bare Mo(110), reaction Ta(NtBu)(NMe2)3 → Ta(NtBu)(NMe2)2* + NMe2* (Ta(NtBu)(NMe2)3 = (tert-butylimido)tris(dimethylamido)tantalum) at a full inhibitor layer of butanethiol (bound by BuSH → C4H9S* + ½ H2; 5.9 per nm²), less one molecule per cell,, 1.54 nm² cell by optB88-vdW//r2SCAN+rVV10 (remark: not checked against measurements; from a constrained structure, not a true saddle; its electronic state is in doubt; the inhibitors move aside, over an unknown barrier) → ΔE‡ (from the adsorbed state) 6.15 eV
amorphous MoO3 with 4.1 OH per nm² (a model of molybdenum's native oxide), carrying the product of MoOCl4 → MoOCl3* + Cl*, H2 adsorbed, 1.46 nm² periodic slab model by r2SCAN+rVV10 (remark: one patch of a glass that a learned potential made; the precursor's own reaction is doubtful) → difference in cell dipole moment, after minus before adsorption (positive if its positive end points outward) 0.01 e Å, zero-point vibrational energy correction to E_ads 0.03 eV, adsorption entropy ΔS_ads at 250 °C and 1 bar, harmonic approximation -44 J/(mol K)
ruthenium (0001) with 100% of its fcc hollows filled by adsorbed H, reaction Hf(NMe2)4 → C8H23HfN4* + H* (by C-H scission; Hf(NMe2)4 = tetrakis(dimethylamido)hafnium), supercell area 1.01 nm², p_gas = 10 Pa by transition-state theory on rev-vdW-DF2//r2SCAN+rVV10 (remark: this method missed its lab check on sticking probabilities; another reaction may be faster; from a constrained structure, not a true saddle; with estimated vibrations) → kB T² d ln k/dT for the reaction from the adsorbed state at 250 °C 1.02 eV, log10(k/s⁻¹) from the adsorbed state at 250 °C 4.1, log10 kr (reverse reaction, kr in s⁻¹) at 250 °C 12.3, log10 of the fraction of impinging molecules that react at 250 °C -8.3
amorphous HfO2 with 6.7 OH per nm², reaction MoO2Cl2 → MoO2Cl* + Cl* at a full inhibitor layer of 3-hexyne (bound by hexyne + H* → C6H11*; 2.5 per nm²), less one molecule per cell,, 1.19 nm² cell by rev-vdW-DF2//r2SCAN+rVV10 (remark: not checked against measurements; in the adsorbed product the ligand only bridges to the surface; one patch of a glass that a learned potential made) → reaction energy before product desorption, relative to the separated reactants -1.33 eV
amorphous SiO2 film surface with an areal OH density of 4.1/nm², reaction O-H* + Mn(iPr-amd)2 → O-Mn(iPr-amd)* + HiPr-amd (Mn(iPr-amd)2 = bis(N,N'-diisopropylacetamidinato)manganese) at a full inhibitor layer of (dimethylamino)trimethylsilane (bound by SiMe3(NMe2) + H* → SiC3H9* + C2H7N; 2.8 per nm²), less one molecule per cell,, supercell area 1.45 nm², p_gas = 10 Pa by transition-state theory on optB88-vdW//r2SCAN+rVV10 (remark: not checked against measurements; crowded by its periodic images; one patch of a glass that a learned potential made; the slab has a lower form; with estimated vibrations) → kB T² d ln k/dT for the reaction from the adsorbed state at 250 °C 0.59 eV, log10(k/s⁻¹) from the adsorbed state at 250 °C 4.6
amorphous WO3 with 4.1 OH per nm² (a model of tungsten's native oxide), carrying the product of O-H* + Ru(dmbd)(CO)3 → O-Ru(CO)3(dmbd·H)*, reaction Ru(CO)3(dmbd·H)* + H2 → RuH(CO)3(dmbd·H)* + H* (with that H on an atom that held the fragment), 1.46 nm² cell, gas at 10 Pa by transition-state theory on rev-vdW-DF2//r2SCAN+rVV10 (remark: not checked against measurements; a by-product's leaving isn't counted; a product has no bond to the surface, and might desorb; an unconfirmed saddle; one patch of a glass that a learned potential made; other bonds change too; the product can fall back, so it assumes a further step that takes 1 s; with estimated vibrations) → log10 of the net turnover frequency in s⁻¹ at 150 °C, neglecting competing reactions -10.5, log10 of the net turnover frequency in s⁻¹ at 250 °C, neglecting competing reactions -10.0, log10 of the net turnover frequency in s⁻¹ at 350 °C, neglecting competing reactions -10.0, log10 of the net turnover frequency in s⁻¹ at 450 °C, neglecting competing reactions -10.0
TiN(111) with θ(O) = 1 at the next N sites and θ(H) = 1/3 on top of the O, reaction Ru(PhEt)(Et-chd) → C16H21Ru* + H* (by C-H scission; Ru(PhEt)(Et-chd) = (1-ethyl-1,4-cyclohexadiene)(ethylbenzene)ruthenium), 0.93 nm² periodic slab model by r2SCAN+rVV10 (remark: not checked against measurements) → reaction energy before product desorption, relative to the separated reactants 1.14 eV
clean (110) facet of W, reaction C3H7Si* → C3H7* + Si* at a full inhibitor layer of trichloro(propyl)silane (bound by Si(nPr)Cl3 → SiC3H7* + 3 Cl*; 1.3 per nm²), 1.48 nm² periodic slab model by transition-state theory on rev-vdW-DF2//r2SCAN+rVV10 (remark: r2SCAN+rVV10 missed its lab check on layers' densities and losses; the products may lie far above their lowest places; with estimated vibrations) → log10 kr (reverse reaction, kr in s⁻¹) at 250 °C 10.5
hydroxylated wz-ZnO(0001) slab with a bridging OH surface density of 5.6 nm⁻², reaction HfCl4 → HfCl3* + Cl* at a full inhibitor layer of aniline (bound by aniline + OH* → C6H6N* + H2O; 4.9 per nm²), less one molecule per cell,, supercell area 1.44 nm², p_gas = 10 Pa by transition-state theory on rev-vdW-DF2//r2SCAN+rVV10 (remark: not checked against measurements; from a constrained structure, not a true saddle; the polar slab has an unscreened field; the top may be a constrained point on the way into the layer; with estimated vibrations) → kB T² d ln k/dT for the reaction from the adsorbed state at 250 °C 1.15 eV, log10(k/s⁻¹) from the adsorbed state at 250 °C 0.5, log10 of the fraction of impinging molecules that react at 250 °C -12.4
amorphous Al2O3 film surface with an areal OH density of 7.2/nm², MoO2Cl2 adsorbed on a full inhibitor layer of butylsilane (bound by SiH3(nBu) + H* → SiC4H11* + H2; 2.7 per nm²), less one molecule per cell,, 1.11 nm² periodic slab model by r2SCAN+rVV10 (remark: not checked against measurements; one patch of a glass that a learned potential made; the slab has a lower form) → molecular adsorption energy (negative if bound) -0.79 eV
H-terminated Ge(100)-(2×1) (one H per dimer atom) vs. a-SiO2 (4.1 OH/nm²), initial uptake of Mo(CO)6 with no inhibitor, precursor pressure of 10 Pa by transition-state theory on r2SCAN+rVV10 (no better than guessing on published processes) (remark: this method missed its lab check on sticking probabilities; first steps on ideal surfaces, not a film's selectivity; one patch of a glass that a learned potential made; the slab has a lower form; this approach missed its lab check on selectivity) → log10 uptake rate ratio (H-terminated Ge/SiO2) at 150 °C -5.1, log10 uptake rate ratio (H-terminated Ge/SiO2) at 250 °C -3.8, log10 uptake rate ratio (H-terminated Ge/SiO2) at 350 °C -3.0
(0001) surface of wurtzite CoO bearing 5.7 bridging OH groups per square nanometre, representing cobalt native oxide, reaction Ru(tmm)(CO)3 → C7H5O3Ru* + H* (by C-H scission, and then H2O leaves to the gas; Ru(tmm)(CO)3 = tricarbonyl(trimethylenemethane)ruthenium) at a full inhibitor layer of (dimethylamino)trimethylsilane (bound by SiMe3(NMe2) + H* → SiC3H9* + C2H7N; 2.8 per nm²), supercell area 1.40 nm², p_gas = 10 Pa by transition-state theory on HSE06-D3(BJ)//r2SCAN+rVV10 (remark: not checked against measurements; with estimated vibrations) → Ea for desorption of the gaseous product (Arrhenius, 250 °C) 1.12 eV, log10 of the first-order rate constant for desorption of the gaseous product in s⁻¹ at 250 °C 6.0
a-Si3N4 surface bearing 4.3 NH2 groups and 4.3 NH groups per nm², reaction [C6H12BO2]* + Ru(tmm)(CO)3 → [C6H12BO2]Ru(tmm)(CO)2* + CO (Ru(tmm)(CO)3 = tricarbonyl(trimethylenemethane)ruthenium) at a full inhibitor layer of pinacolborane (bound by HBpin + H* → BC6H12O2* + H2; 1.7 per nm²), less one molecule per cell,, supercell area 1.16 nm², p_gas = 10 Pa by transition-state theory on ωB97M-V//r2SCAN+rVV10 (remark: not checked against measurements; its edge-sharing tetrahedra may be unusually reactive; one patch of a glass that a learned potential made; the slab has a lower form; with estimated vibrations) → log10(k/s⁻¹) from the adsorbed state at 250 °C -4.4
Ge(100)-(2×1) with H-Ge-Ge-H surface dimers (one H per dimer atom), reaction Ge-H* + MoOCl4 → Ge-Cl* + MoHOCl3, 1.28 nm² periodic slab model by optB88-vdW//r2SCAN+rVV10 (remark: not checked against measurements) → reaction energy before product desorption, relative to the separated reactants -0.58 eV, ΔE, separated reactants → separated products -0.11 eV, gaseous product desorption energy 0.48 eV
bare C54-TiSi2(001), reaction [C4H9O3P]H* + Hf(NMe2)4 → [C4H9O3P]Hf(NMe2)3* + HNMe2 (Hf(NMe2)4 = tetrakis(dimethylamido)hafnium) at a full inhibitor layer of butylphosphonic acid (bound by BuPO3H2 → PC4H10O3* + H*; 3.8 per nm²), less one molecule per cell,, 1.57 nm² cell, gas at 10 Pa by transition-state theory on rev-vdW-DF2//r2SCAN+rVV10 (remark: not checked against measurements; from a constrained structure, not a true saddle; the slab has a lower form; the true top may be higher; with estimated vibrations) → kB T² d ln k/dT for the reaction from the adsorbed state at 250 °C 0.27 eV, log10(k/s⁻¹) from the adsorbed state at 250 °C 5.4, log10 of the fraction of impinging molecules that react at 250 °C -7.9
clean (111) facet of Pt, (2,4-dimethylpentadienyl)(ethylcyclopentadienyl)ruthenium adsorbed, supercell area 1.07 nm², p_gas = 10 Pa by transition-state theory on optB88-vdW//r2SCAN+rVV10 (remark: not checked against measurements; its electronic state is in doubt; the adsorbed molecule has a nearly broken bond) → log10 of the equilibrium fractional coverage by the intact molecule at 250 °C, ignoring reactions 0.0
(NH2 + H)/Si(100)-(2×1) (1 NH2 and 1 H per dimer, all NH2 on the same side of the row), reaction Mo(CO)6 → MoC6O6(NH2)* (in which the surface's Si-N bond parts, with what it took from the surface in brackets), 1.18 nm² periodic slab model by HSE06-D3(BJ)//r2SCAN+rVV10 (remark: not checked against measurements) → reaction energy from the separated reactants to the adsorbed products, with the surface annealed -0.31 eV
bare c-TaN(100) (distorted), reaction aniline → NHPh* + H* (by N-H scission, with the H going to the surface's N), supercell area 1.54 nm², p_gas = 10 Pa by transition-state theory on rev-vdW-DF2//r2SCAN+rVV10 (remark: this method missed its lab check on sticking probabilities; a structure isn't fully relaxed; its electronic state is in doubt; the ideal slab's distortion is peculiar to this cell; the product can fall back, so it assumes a further step that takes 1 s; with estimated vibrations) → log10 of the net turnover frequency in s⁻¹ at 150 °C, neglecting competing reactions -5.3, log10 of the net turnover frequency in s⁻¹ at 250 °C, neglecting competing reactions -4.2, log10 of the net turnover frequency in s⁻¹ at 350 °C, neglecting competing reactions -3.4, log10 of the net turnover frequency in s⁻¹ at 450 °C, neglecting competing reactions -3.1
bare tetragonal W2N(001) (β-Mo2N structure type), reaction Ru(tmm)(CO)3 → Ru(tmm)(CO)2* + CO* (Ru(tmm)(CO)3 = tricarbonyl(trimethylenemethane)ruthenium), supercell area 1.46 nm², p_gas = 10 Pa by transition-state theory on rev-vdW-DF2//r2SCAN+rVV10 (remark: this method missed its lab check on sticking probabilities; an unconfirmed saddle; its electronic state is in doubt; the adsorbed molecule has a nearly broken bond; the saddle may be that of another motion; the slab has a lower form; with estimated vibrations) → log10(k/s⁻¹) from the adsorbed state at 250 °C 6.4